DFT results

* Nb2Mg3Se8 (C2/m, No. 12): r²SCAN (remark: doubtful) conduction-band effective mass 1.67 m_0
* Cu2SrO2 (I41/amd, No. 141): GLLB-SC conduction-band effective mass 1.07 m_0